Relaxed structures from a DFT study of As on Si's site at the perfect 60° dislocation in Si (Fd-3m)

They can include metastable forms and reference structures, such as a clean host or a free molecule. Learned potentials proposed many of the starting structures, and made any amorphous part.

The defect in the dipole's cell (AsSi575, charge +1), relaxed in r2SCAN:
576
Lattice="18.2425 -18.9558 -1.0481 21.6862 18.9558 0.6063 0 0 15.3992" pbc="T T T"
Si 23.81 -0.41 -0.184
Si 25.944 0.452 -0.203
Si 17.626 -2.762 -0.061
Si 19.821 -16.202 0.008
Si 22.107 -15.403 0.021
Si 22.259 -5.927 0.048
Si 15.476 -3.598 0.006
Si 22.1 -3.563 -0.034
Si 24.309 -2.743 -0.017
Si 15.485 -15.431 0.065
Si 15.638 -13.08 0.133
Si 22.273 -13.034 0.07
Si 24.547 -12.271 0.111
Si 17.844 -12.25 0.087
Si 17.89 -9.89 0.106
Si 24.593 -9.876 0.108
Si 20.101 -9.086 0.081
Si 13.499 -6.831 0.144
Si 20.047 -6.723 0.05
Si 26.842 -6.65 0.121
Si 15.641 -5.95 0.086
Si 29.097 -3.311 0.136
Si 11.298 -3.178 0.142
Si 13.541 -9.149 0.173
Si 26.85 -9.077 0.167
Si 29.096 -5.765 0.186
Si 11.341 -9.877 0.341
Si 10.891 -0.93 0.33
Si 31.538 -2.65 0.35
Si 32.239 -0.346 0.433
Si 9.128 -6.141 0.481
Si 38.794 -0.428 0.51
Si 34.512 0.398 0.516
Si 6.913 -6.781 0.603
Si 9.143 -3.856 0.587
Si 34.951 2.734 0.725
Si 4.99 -2.747 0.755
Si 30.813 3.856 0.891
Si 33.029 6.773 0.878
Si 5.434 -0.412 0.968
Si 7.708 0.309 1.038
Si 1.145 0.411 0.972
Si 30.81 6.143 1.003
As 29.049 0.91 1.146
Si 8.399 2.619 1.132
Si 28.597 9.869 1.139
Si 28.651 3.209 1.338
Si 10.841 3.288 1.341
Si 10.84 5.742 1.296
Si 26.437 6.816 1.334
Si 13.087 9.058 1.314
Si 26.399 9.136 1.305
Si 24.302 13.067 1.348
Si 17.675 5.911 1.432
Si 24.293 5.94 1.394
Si 13.093 6.632 1.359
Si 19.886 6.709 1.431
Si 19.836 9.072 1.4
Si 15.343 9.859 1.373
Si 22.046 9.877 1.375
Si 22.096 12.236 1.394
Si 15.391 12.254 1.371
Si 17.665 13.017 1.412
Si 24.457 15.418 1.417
Si 15.62 2.724 1.495
Si 22.303 2.747 1.541
Si 17.828 3.546 1.515
Si 24.45 3.588 1.475
Si 17.832 15.385 1.461
Si 20.118 16.185 1.474
Si 13.974 -0.458 1.674
Si 20.536 -0.415 1.726
Si 16.113 0.387 1.663
Si 22.713 0.406 1.734
Si 27.128 -0.31 1.756
Si 18.758 -15.399 1.945
Si 18.754 -3.569 1.88
Si 25.54 -3.491 1.943
Si 14.376 -2.808 1.926
Si 20.938 -2.762 1.869
Si 16.521 -16.239 1.968
Si 18.93 -13.038 2.001
Si 21.169 -12.237 1.996
Si 21.22 -9.869 2.006
Si 16.796 -9.097 2.036
Si 23.459 -9.079 2.022
Si 16.737 -6.744 2.011
Si 23.421 -6.697 1.985
Si 18.922 -5.929 1.967
Si 25.658 -5.88 2.022
Si 12.363 -3.906 2.046
Si 27.795 -2.611 2
Si 14.58 -12.26 2.066
Si 14.612 -9.923 2.095
Si 27.973 -9.923 2.111
Si 30.23 -6.623 2.137
Si 12.435 -6.189 2.122
Si 32.519 -5.886 2.244
Si 10.238 -9.161 2.305
Si 32.642 -3.5 2.285
Si 34.989 -2.766 2.347
Si 31.263 0.726 2.272
Si 10.23 -6.861 2.366
Si 35.502 -0.436 2.437
Si 8.124 -2.951 2.546
Si 37.771 0.38 2.455
Si 5.864 -5.963 2.551
Si 5.938 -3.636 2.648
Si 33.966 3.62 2.667
Si 10.845 -0.898 2.776
Si 31.753 2.963 2.772
Si 34.058 5.951 2.775
Si 2.188 -0.4 2.897
Si 4.477 0.405 2.936
Si 8.567 -0.669 2.958
Si 4.952 2.741 2.994
Si 29.717 6.833 2.979
Si 29.698 9.136 3.036
Si 7.298 3.464 3.059
Si 7.419 5.855 3.093
Si 27.554 6.045 3.236
Si 9.708 6.597 3.197
Si 11.962 9.899 3.221
Si 25.308 9.934 3.224
Si 12.148 2.623 3.322
Si 14.285 5.875 3.305
Si 16.52 6.69 3.344
Si 23.188 6.729 3.319
Si 16.482 9.07 3.308
Si 23.136 9.083 3.293
Si 18.72 9.857 3.325
Si 18.774 12.226 3.334
Si 25.345 12.261 3.258
Si 21.014 13.027 3.33
Si 25.548 2.801 3.417
Si 14.395 3.493 3.384
Si 21.172 3.558 3.447
Si 27.641 3.714 3.381
Si 21.005 5.916 3.362
Si 21.19 15.387 3.388
Si 23.433 16.219 3.371
Si 12.689 0.305 3.502
Si 18.99 2.747 3.461
Si 17.221 -0.425 3.63
Si 19.384 0.4 3.623
Si 23.922 -0.394 3.68
Si 26.089 0.498 3.704
Si 22.106 -3.555 3.815
Si 17.634 -2.767 3.795
Si 24.322 -2.74 3.841
Si 19.821 -16.198 3.859
Si 15.467 -15.43 3.899
Si 22.103 -15.395 3.87
Si 22.271 -13.029 3.919
Si 17.842 -12.251 3.934
Si 20.102 -9.085 3.929
Si 20.05 -6.72 3.896
Si 15.641 -5.956 3.941
Si 22.263 -5.922 3.897
Si 15.487 -3.602 3.851
Si 11.221 -2.998 3.856
Si 15.631 -13.076 3.972
Si 24.545 -12.267 3.958
Si 17.889 -9.89 3.954
Si 24.592 -9.874 3.956
Si 26.848 -9.077 4.015
Si 13.512 -6.871 4.049
Si 26.838 -6.651 3.971
Si 29.089 -5.767 4.031
Si 29.081 -3.315 3.989
Si 13.545 -9.181 4.053
Si 11.339 -9.901 4.197
Si 31.503 -2.651 4.191
Si 32.059 -0.32 4.235
Si 9.137 -6.096 4.319
Si 34.408 0.413 4.323
Si 6.923 -6.754 4.444
Si 9.135 -3.797 4.411
Si 38.805 -0.434 4.366
Si 5.014 -2.748 4.621
Si 34.922 2.736 4.563
Si 33.018 6.746 4.738
Si 1.133 0.416 4.817
Si 30.798 3.792 4.784
Si 5.534 -0.423 4.858
Si 30.803 6.091 4.865
Si 7.878 0.289 4.976
Si 8.432 2.625 4.993
Si 28.6 9.893 4.984
Si 26.426 6.854 5.128
Si 26.396 9.166 5.124
Si 10.856 3.296 5.2
Si 10.847 5.746 5.15
Si 24.295 5.945 5.238
Si 13.097 6.634 5.211
Si 13.088 9.059 5.166
Si 15.344 9.857 5.225
Si 22.048 9.877 5.226
Si 15.393 12.25 5.225
Si 22.098 12.237 5.246
Si 24.308 13.062 5.208
Si 15.61 2.724 5.342
Si 28.718 2.979 5.331
Si 24.444 3.591 5.333
Si 17.672 5.907 5.284
Si 19.885 6.706 5.284
Si 19.836 9.071 5.251
Si 17.666 13.012 5.262
Si 17.836 15.378 5.313
Si 24.472 15.417 5.28
Si 20.117 16.182 5.323
Si 22.299 2.753 5.384
Si 17.825 3.54 5.365
Si 13.843 -0.503 5.497
Si 16.01 0.376 5.497
Si 20.551 -0.415 5.556
Si 22.714 0.411 5.551
Si 18.76 -3.572 5.733
Si 20.942 -2.762 5.719
Si 27.249 -0.324 5.689
Si 16.505 -16.234 5.81
Si 18.749 -15.403 5.793
Si 21.165 -12.242 5.847
Si 23.415 -6.707 5.836
Si 18.93 -5.93 5.818
Si 12.292 -3.737 5.809
Si 25.537 -3.511 5.799
Si 14.378 -2.811 5.763
Si 18.924 -13.042 5.851
Si 14.597 -12.274 5.923
Si 21.216 -9.873 5.856
Si 16.802 -9.095 5.887
Si 23.455 -9.087 5.873
Si 16.746 -6.741 5.862
Si 12.387 -6.062 5.938
Si 25.649 -5.894 5.876
Si 27.784 -2.643 5.863
Si 14.63 -9.948 5.955
Si 27.974 -9.918 5.96
Si 30.229 -6.615 5.985
Si 10.241 -9.142 6.145
Si 32.518 -5.874 6.09
Si 32.64 -3.483 6.127
Si 10.222 -6.84 6.205
Si 34.986 -2.758 6.188
Si 35.459 -0.422 6.25
Si 31.37 0.659 6.239
Si 37.749 0.384 6.284
Si 5.882 -5.958 6.407
Si 8.186 -2.95 6.42
Si 29.092 0.881 6.414
Si 5.982 -3.628 6.512
Si 34.003 3.627 6.537
Si 31.818 2.94 6.641
Si 34.076 5.953 6.631
Si 2.167 -0.396 6.728
Si 4.437 0.416 6.746
Si 4.95 2.747 6.835
Si 29.707 6.854 6.816
Si 8.768 -0.726 6.916
Si 7.298 3.479 6.9
Si 7.418 5.866 6.938
Si 29.702 9.153 6.876
Si 9.707 6.604 7.045
Si 27.568 3.895 7.133
Si 27.503 6.177 7.056
Si 23.142 9.085 7.144
Si 11.962 9.905 7.07
Si 25.326 9.91 7.082
Si 25.363 12.247 7.113
Si 12.151 2.592 7.18
Si 14.392 3.483 7.237
Si 14.282 5.868 7.158
Si 21.014 5.915 7.213
Si 16.516 6.685 7.195
Si 23.197 6.732 7.168
Si 16.48 9.065 7.159
Si 18.717 9.855 7.175
Si 18.771 12.223 7.186
Si 21.009 13.024 7.18
Si 21.182 15.384 7.237
Si 23.418 16.222 7.213
Si 18.994 2.746 7.311
Si 25.559 2.793 7.256
Si 21.178 3.555 7.3
Si 17.221 -0.42 7.445
Si 12.753 0.278 7.425
Si 23.82 -0.404 7.518
Si 19.397 0.399 7.453
Si 25.957 0.444 7.511
Si 17.627 -2.762 7.638
Si 19.82 -16.202 7.707
Si 22.106 -15.403 7.72
Si 20.048 -6.723 7.75
Si 22.259 -5.927 7.748
Si 15.477 -3.597 7.706
Si 22.103 -3.562 7.666
Si 24.311 -2.741 7.686
Si 15.484 -15.432 7.765
Si 15.638 -13.081 7.833
Si 22.273 -13.035 7.77
Si 17.843 -12.25 7.787
Si 24.547 -12.272 7.81
Si 17.89 -9.891 7.805
Si 24.593 -9.877 7.807
Si 20.101 -9.086 7.781
Si 13.5 -6.831 7.844
Si 26.842 -6.651 7.822
Si 15.642 -5.949 7.786
Si 29.095 -3.307 7.842
Si 11.298 -3.178 7.842
Si 13.542 -9.149 7.873
Si 26.849 -9.077 7.867
Si 29.094 -5.761 7.886
Si 11.342 -9.877 8.041
Si 10.892 -0.93 8.03
Si 31.536 -2.636 8.051
Si 9.128 -6.141 8.181
Si 38.79 -0.427 8.211
Si 32.231 -0.329 8.152
Si 34.503 0.398 8.217
Si 6.913 -6.781 8.303
Si 9.143 -3.855 8.286
Si 34.951 2.733 8.427
Si 4.99 -2.747 8.454
Si 30.794 3.848 8.596
Si 33.027 6.773 8.578
Si 5.433 -0.412 8.667
Si 7.708 0.309 8.737
Si 1.142 0.411 8.672
Si 30.812 6.133 8.699
Si 8.399 2.619 8.832
Si 28.597 9.869 8.839
Si 29.042 0.916 8.858
Si 28.64 3.165 9.033
Si 10.841 3.288 9.041
Si 10.84 5.742 8.995
Si 26.434 6.823 9.031
Si 13.087 9.059 9.014
Si 26.398 9.14 9.005
Si 24.303 13.065 9.047
Si 17.676 5.911 9.132
Si 24.294 5.938 9.093
Si 13.093 6.633 9.059
Si 19.887 6.708 9.13
Si 19.837 9.071 9.099
Si 15.343 9.86 9.073
Si 22.047 9.877 9.075
Si 22.096 12.236 9.094
Si 15.39 12.255 9.071
Si 17.664 13.018 9.111
Si 24.457 15.417 9.116
Si 15.621 2.724 9.194
Si 22.306 2.747 9.241
Si 17.829 3.546 9.214
Si 24.453 3.585 9.171
Si 17.831 15.387 9.161
Si 20.116 16.186 9.174
Si 13.975 -0.458 9.373
Si 20.537 -0.415 9.426
Si 16.114 0.387 9.362
Si 22.713 0.406 9.433
Si 27.184 -0.297 9.457
Si 18.758 -15.4 9.644
Si 18.754 -3.569 9.58
Si 25.541 -3.501 9.642
Si 14.376 -2.808 9.625
Si 20.938 -2.762 9.568
Si 16.521 -16.239 9.668
Si 18.929 -13.04 9.701
Si 21.168 -12.239 9.696
Si 21.219 -9.871 9.705
Si 16.797 -9.097 9.735
Si 23.457 -9.082 9.722
Si 16.738 -6.744 9.711
Si 23.418 -6.702 9.685
Si 18.922 -5.929 9.667
Si 25.653 -5.886 9.722
Si 12.364 -3.906 9.746
Si 27.782 -2.611 9.701
Si 14.579 -12.26 9.766
Si 14.613 -9.923 9.794
Si 27.973 -9.923 9.81
Si 30.229 -6.622 9.835
Si 12.436 -6.188 9.821
Si 32.518 -5.883 9.944
Si 10.238 -9.16 10.004
Si 32.639 -3.496 9.983
Si 34.986 -2.764 10.047
Si 31.167 0.715 9.967
Si 10.23 -6.86 10.066
Si 35.498 -0.433 10.138
Si 8.124 -2.951 10.246
Si 37.768 0.38 10.156
Si 5.864 -5.963 10.251
Si 5.938 -3.636 10.347
Si 33.96 3.618 10.368
Si 10.845 -0.898 10.475
Si 31.757 2.938 10.456
Si 34.059 5.947 10.473
Si 2.187 -0.4 10.597
Si 4.476 0.404 10.635
Si 8.567 -0.669 10.658
Si 4.951 2.741 10.693
Si 29.717 6.833 10.673
Si 29.699 9.136 10.735
Si 7.298 3.464 10.759
Si 7.419 5.855 10.792
Si 27.549 6.06 10.937
Si 9.708 6.597 10.896
Si 11.962 9.9 10.92
Si 25.309 9.934 10.926
Si 12.148 2.624 11.021
Si 14.285 5.876 11.005
Si 16.52 6.69 11.044
Si 23.188 6.729 11.017
Si 16.482 9.07 11.008
Si 23.136 9.083 10.993
Si 18.72 9.858 11.024
Si 18.774 12.226 11.033
Si 25.345 12.261 10.959
Si 21.014 13.027 11.029
Si 25.552 2.799 11.115
Si 14.395 3.493 11.083
Si 21.172 3.558 11.145
Si 27.632 3.737 11.052
Si 21.005 5.916 11.062
Si 21.189 15.388 11.088
Si 23.433 16.218 11.07
Si 12.69 0.305 11.201
Si 18.991 2.747 11.161
Si 17.22 -0.425 11.33
Si 19.384 0.4 11.322
Si 23.921 -0.394 11.382
Si 26.085 0.491 11.378
Si 22.106 -3.557 11.514
Si 17.634 -2.767 11.495
Si 24.321 -2.742 11.536
Si 19.821 -16.199 11.558
Si 15.469 -15.431 11.6
Si 22.104 -15.396 11.57
Si 22.271 -13.03 11.619
Si 17.842 -12.251 11.634
Si 20.101 -9.086 11.628
Si 20.049 -6.721 11.596
Si 15.641 -5.956 11.641
Si 22.262 -5.924 11.596
Si 15.487 -3.602 11.551
Si 11.221 -2.998 11.555
Si 15.632 -13.077 11.671
Si 24.545 -12.268 11.658
Si 17.889 -9.891 11.653
Si 24.592 -9.875 11.655
Si 26.848 -9.078 11.715
Si 13.513 -6.871 11.748
Si 26.838 -6.653 11.669
Si 29.088 -5.767 11.73
Si 29.08 -3.316 11.678
Si 13.545 -9.181 11.752
Si 11.339 -9.901 11.896
Si 31.502 -2.642 11.89
Si 32.054 -0.303 11.906
Si 9.137 -6.096 12.018
Si 34.402 0.411 12.026
Si 6.923 -6.755 12.144
Si 9.135 -3.797 12.111
Si 38.805 -0.433 12.065
Si 5.014 -2.748 12.321
Si 34.926 2.735 12.258
Si 33.019 6.747 12.434
Si 1.133 0.416 12.517
Si 30.811 3.794 12.462
Si 5.534 -0.423 12.557
Si 30.805 6.092 12.559
Si 7.878 0.289 12.675
Si 8.432 2.625 12.693
Si 28.6 9.893 12.683
Si 10.847 5.747 12.849
Si 26.425 6.856 12.831
Si 26.395 9.168 12.829
Si 10.856 3.296 12.899
Si 24.294 5.946 12.938
Si 13.097 6.634 12.91
Si 13.088 9.059 12.865
Si 15.344 9.858 12.924
Si 22.047 9.877 12.926
Si 15.393 12.25 12.922
Si 22.098 12.238 12.946
Si 24.308 13.063 12.909
Si 15.61 2.724 13.042
Si 28.719 3.006 12.998
Si 24.441 3.592 13.024
Si 17.672 5.907 12.983
Si 19.885 6.706 12.983
Si 19.836 9.071 12.951
Si 17.666 13.013 12.962
Si 17.835 15.378 13.01
Si 24.472 15.417 12.98
Si 20.117 16.182 13.022
Si 22.296 2.753 13.084
Si 17.825 3.54 13.064
Si 13.842 -0.503 13.196
Si 16.009 0.376 13.197
Si 22.709 0.41 13.246
Si 20.547 -0.416 13.257
Si 18.759 -3.573 13.433
Si 20.941 -2.763 13.418
Si 27.23 -0.336 13.378
Si 16.507 -16.234 13.51
Si 18.75 -15.403 13.493
Si 21.165 -12.242 13.547
Si 23.414 -6.707 13.535
Si 18.93 -5.931 13.517
Si 12.291 -3.738 13.509
Si 25.535 -3.513 13.494
Si 14.378 -2.811 13.463
Si 18.925 -13.042 13.551
Si 14.597 -12.274 13.621
Si 21.216 -9.873 13.555
Si 16.802 -9.095 13.586
Si 23.455 -9.087 13.572
Si 16.746 -6.741 13.562
Si 12.387 -6.063 13.637
Si 25.65 -5.895 13.574
Si 27.785 -2.651 13.558
Si 14.63 -9.948 13.654
Si 27.974 -9.918 13.66
Si 30.229 -6.616 13.683
Si 10.241 -9.143 13.844
Si 32.518 -5.875 13.788
Si 32.642 -3.484 13.819
Si 10.221 -6.84 13.905
Si 34.987 -2.76 13.888
Si 35.462 -0.422 13.944
Si 31.383 0.666 13.93
Si 37.751 0.384 13.985
Si 29.094 0.886 14.009
Si 5.882 -5.957 14.106
Si 8.186 -2.95 14.119
Si 5.982 -3.627 14.212
Si 34.009 3.628 14.231
Si 31.82 2.948 14.327
Si 34.076 5.954 14.328
Si 2.168 -0.396 14.427
Si 4.438 0.416 14.446
Si 4.951 2.747 14.535
Si 29.71 6.852 14.512
Si 8.768 -0.726 14.615
Si 7.298 3.479 14.6
Si 7.418 5.866 14.637
Si 29.701 9.153 14.575
Si 9.707 6.604 14.745
Si 27.567 3.883 14.821
Si 27.508 6.172 14.758
Si 23.141 9.086 14.844
Si 11.962 9.904 14.77
Si 25.325 9.911 14.785
Si 25.362 12.248 14.814
Si 12.151 2.592 14.88
Si 14.391 3.483 14.937
Si 14.281 5.868 14.857
Si 21.012 5.915 14.913
Si 16.515 6.685 14.895
Si 23.196 6.732 14.868
Si 16.48 9.065 14.858
Si 18.717 9.855 14.875
Si 18.771 12.222 14.885
Si 21.009 13.024 14.879
Si 21.182 15.384 14.936
Si 23.418 16.223 14.913
Si 18.992 2.746 15.011
Si 25.548 2.8 14.953
Si 21.176 3.555 14.999
Si 17.218 -0.42 15.145
Si 12.752 0.278 15.125
Si 19.394 0.399 15.153
